Computed values

Task: estimate the HSE06 result for α-SrCN2 (Pnma).
Answer: theoretical VBM–CBM gap 4.84 eV

Q: What does r²SCAN+rVV10 give for In₂Ba₄Te₂Se₅ (P4/mbm, tetragonal)?
A: The theoretical VBM–CBM gap is 2.17 eV.

Q: What does r2SCAN give for Cu₄CsSe₃ (P4/mmm, tetragonal)?
A: The theoretical VBM–CBM gap is 0.00 eV.

Task: estimate the HSE06 result for ZnC2O4 (P21/c).
Answer: theoretical VBM–CBM gap 5.19 eV